Simulation summary

ordered LaAg2In0.5Ga1.5 (#115)
functional: PBEsol
density of states within about 0.4 eV of the Fermi level: 0.613 states/eV per atom

Pd3NiGa4 (R3)
functional: PBEsol
density of states within about 0.4 eV of the Fermi level: 0.317 states/eV per atom

SrPd4In (#216)
functional: HSE06
density of states within about 0.4 eV of the Fermi level: 0.307 states/eV per atom

Pt6Pd2Cu (#187), Ir_Pt center (next to 3 Pd and 9 Pt), Ir doping level: 16.7%
functional: optB88-vdW
density of states within about 0.4 eV of the Fermi level: 1.299 states/eV per atom

HfCu8In3 (#1), Cu_In⁰ center (next to 12 Cu and 4 In), supercell of 36 atoms
functional: PBEsol
density of states within about 0.4 eV of the Fermi level: 0.254 states/eV per atom

Mg4Sc5Au (#123), Va_Mg⁰ center (8-fold site), supercell of 40 atoms
functional: HSE06
density of states within about 0.4 eV of the Fermi level: 0.725 states/eV per atom

IrPt2Al3 (#139), Va_Al⁰ center (next to 4 Al, 2 Ir and 6 Pt), supercell of 24 atoms
functional: PBEsol
density of states within about 0.4 eV of the Fermi level: 0.225 states/eV per atom

CaSn2Sb (#123), Sb_Sn⁰ center, supercell of 32 atoms
functional: PBEsol
density of states within about 0.4 eV of the Fermi level: 0.498 states/eV per atom

Co2ZrSi2 (#139), Sr_Zr center, 1 out of 5
functional: LDA
density of states within about 0.4 eV of the Fermi level: 0.615 states/eV per atom

V2CrMn (Fm-3m), neutral V vacancy, 32-atom cell
functional: PBEsol
density of states within about 0.4 eV of the Fermi level: 0.875 states/eV per atom

Au8AgIn2 (#71), Va_Au⁰ center (12-fold site), supercell of 33 atoms
functional: r²SCAN
density of states within about 0.4 eV of the Fermi level: 0.310 states/eV per atom

La2Au3AgSi4 (#115), Va_Si⁰ center (site 2 of 3), supercell of 30 atoms
functional: r²SCAN
density of states within about 0.4 eV of the Fermi level: 0.342 states/eV per atom